{"formula": "a-In-Zn-O (cation ratio In:Zn = 5:1)", "case": "In atom (bonded to 5 O; to 6 O without the defect; 1.81 Å from the defect) at an O vacancy (charge +2; the missing O was bonded to 4 In; nearest metals In at 1.8 Å, In at 2.4 Å, In at 2.9 Å, In at 3.0 Å and Zn at 3.2 Å)", "xc": "LAK on r²SCAN geometries", "remark": "such values missed their lab check, which had only other elements; a learned potential made the glass", "C_Q(¹¹⁵In) [MHz]": -196}
{"formula": "amorphous In-Ga-Zn oxide (In:Ga:Zn = 2:3:1)", "case": "In atom (bonded to 5 O; to 6 O without the defect; 2.97 Å from the defect) at an O vacancy holding one H (charge -1; as H on metal; the missing O was bonded to 1 In, 2 Ga and 1 Zn; nearest metals Ga at 1.6 Å, Ga at 1.8 Å, Zn at 2.5 Å, In at 2.8 Å and Ga at 3.3 Å)", "xc": "DFT-r2SCAN", "remark": "such values missed their lab check, which had only other elements; a learned potential made the glass; metals trap two of the electrons, and in HSE06 such forms are almost never as stable as charge +1", "C_Q(¹¹⁵In) [MHz]": 186, "EFG asymmetry parameter η": 0.67}